When the aqueous cleavage of the Si-O bond of Si(OH)2-O in the ring Si(OH)2O(Si(OH)2O)2 (a cluster model of strained SiO2) by HF2⁻ (3 further explicit waters, etchant at 1 mol/L, an alternative to the lowest path found, associative path) is calculated with LC-ωPBE-D3(BJ)/SMD//B3LYP-D4 (remark: this method missed its lab check; a structure keeps a stray imaginary mode), the Gibbs energy barrier at 25 °C (largest rise from the reactants or any minimum reached first) is 52.9 kJ/mol.

We ran r²SCAN+rVV10 on wurtzite AlN with Gd on 8.33% of the cation sites ((0001) film at -2% biaxial strain, one quasi-random Al44Gd4N48 cell) (remark: this method missed its lab check) and found that its optical permittivity perpendicular to c is 4.50 and its optical permittivity along c is 4.70.